aqueous species In(C₂H₆O₇P₂)(H₂O)₄⁺, octahedral, singlet, ligand bound by 2 phosphoryl O, protonated at alcohol O and phosphoryl O ×2; ligand, in any protonation state: 1-hydroxyethane-1,1-diphosphonate
functional: ωB97M-V/SMD//B3LYP-D4 with no outer waters
Wiberg bond order from In to the ligand's phosphoryl O: 0.38
minimum In–water Wiberg bond order: 0.31
maximum In–OH₂ Wiberg bond index: 0.32